Calculated properties

[r2SCAN] HfO5W in Pm: theoretical smallest valence-to-conduction band gap at the same k-point = 1.995 eV
[QSGW] CsCuSe in P63/mmc (remark: doubtful): theoretical smallest valence-to-conduction band gap at the same k-point = 2.224 eV